compound, space group, theory, mean atomic volume [A^3/atom]
TlGaAg₂O₄, P3̄m1, r2SCAN, 14.0